Calculated properties

We ran HSE06 on the point defect S_W^{0} in K3WS4 (I-43m) (32 atoms per supercell) and found that its average DOS within approximately ±0.4 eV of the Fermi level is 0.374 states/eV per atom.
We ran HSE06 on CsTeSe3 (P2_1/c) and found that its theoretical E_gap is 1.52 eV.
We ran r2SCAN on a (001) slab of HfZr2Rh3 (roughly 15 angstroms thick, using the ordered phase's crystallographic axes, outermost rhodium atoms replaced by cobalt) and found that its average DOS within approximately ±0.2 eV of the Fermi level is 0.503 states/eV per atom.
We ran AM05 on a (11-20) slab of ordered ZrZnGa0.5Al0.5 (approximately 8 Å thick, with In on the outermost Al sites) and found that its work function is 4.07 eV.
When the point defect Te_i^{0} in ordered Cd0.75Zn0.25S0.25Te0.75 (R3m) (32 atoms per supercell, pure elements as reference) is calculated with PET-MAD-S 1.6 (machine-learned potential), the ΔE_f is 1.59 eV.
When the Hf3FeRh2(1 1 0) surface (P4/mmm) (8.8 Å thin film) is calculated with PBEsol, the surface energy is 1.86 J/m2.
We ran HSE06 on the point defect V_Br^{0} in Ca3SbBr3 (Pm-3m) (28 atoms per supercell, pure elements as reference) (remark: doubtful: it includes the strain energy of another functional's geometry) and found that its ΔE_f is 4.27 eV.
When a 2D form of tantalum ditelluride (TaTe2) (R3m) (2L) is calculated with LDA, the work function is 5.26 eV.
When AcBr2I (Cmcm) is calculated with LDA, the relative permittivity ε_r (electronic contribution, averaged over directions) is 4.662 and the static refractive index n(0) averaged over directions is 2.159.
When KScSeTe (R3m) is calculated with AM05, the conduction-band effective mass is 0.67 m0.
We ran r2SCAN+D3(BJ)-ATM+SOC on Au4Zn3In (P4/mmm) and found that its average DOS within approximately ±0.4 eV of the Fermi level is 0.225 states/eV per atom.
We ran r2SCAN on SrIrCoO6 (P312) and found that its average DOS within approximately ±0.4 eV of the Fermi level is 0.590 states/eV per atom.